| Formula | Case | Method | Remark | Result |
|---|---|---|---|---|
| SmScO3 in its ilmenite form | unstressed R-3 structure | r2SCAN+rVV10 | not checked against measurements; the ilmenite-type cell's phonons weren't tested | smallest lattice constant 5.604 angstrom; second-longest lattice constant 5.604 angstrom; lattice constant along the longest crystallographic axis 14.892 angstrom; formula-unit volume 67.50 Å³; greatest distance of any atom from its ideal site 0.10 angstrom |
| P42/nmc tetragonal HfO2, Sc on 12.5% of cation sites, compensating O vacancies on 3.12% of O sites | zero external stress, random alloy modelled by one Hf28Sc4O62 SQS | HSE06 hybrid DFT | the same calculation in r2SCAN+rVV10 missed its lab check; the tetragonal cell is distorted, and is tetragonal only on average | average low-frequency dielectric constant at constant strain 34.0; lowest principal static dielectric constant at constant strain 19.7; intermediate principal value of the clamped static dielectric tensor 29.7; maximum principal static dielectric constant, strain-clamped 52.7 |
| Mg/Zr co-substituted wurtzite-type AlN with cation fractions x_Mg = 25% and x_Zr = 25% and the dopants successively filling adjacent cation planes normal to [0001] | relaxed lattice, Al24Mg12Zr12N48 simulation cell | DFT-LDA | - | static dielectric constant perpendicular to c at fixed strain 10.64; low-frequency dielectric constant for E ∥ c, clamped cell 11.81 |
| 2-atom Cu cluster on Ge(100)-(2×1):H with one H on each dimer atom | lowest-energy structure found, unreacted with the surface | HSE06+D3(BJ)//r2SCAN+rVV10 | the same calculation in r2SCAN+rVV10 missed its lab check; an atom lies within the surface; includes the cost of raising sunken adatoms to the surface; rests on an intact structure that is metastable against reacting with the surface | island binding energy per atom with respect to well-separated adatoms (> 0 if bound) 0.53 eV; detachment energy of one atom to an isolated adatom 1.07 eV |